At the HSE06 level, Ge substituting for Sb in K2Li4AsSb in Pmm2 (1 in 4) (remark: doubtful) shows a theoretical widest DOS gap near the Fermi level EF of 0.586 eV.